Calculated properties

At the HSE06 on r2SCAN geometries level, an O atom (bonded to 2 In and 1 Zn; 3.39 Å from the defect) at an O vacancy (charge 0; the missing O was bonded to 2 In and 1 Ga; nearest metals In at 1.7 Å, Ga at 1.7 Å, In at 1.8 Å, Zn at 3.4 Å and In at 3.8 Å) in reduced-density amorphous InGaZnO4 (ρ = 4.75 g cm⁻³) (remark: such values missed their lab check; a learned potential made the glass) shows a ¹⁷O quadrupolar coupling constant C_Q of 5.66 MHz.
According to DFT-r2SCAN, Rh_Al–V_Al defect complex in cubic RhAl in No. 221 (remark: this method missed its lab check on diffusion in compounds) has an Em of 2.05 eV and an activation energy for diffusion (formation + migration), stoichiometric crystal at 300 °C of 5.66 eV.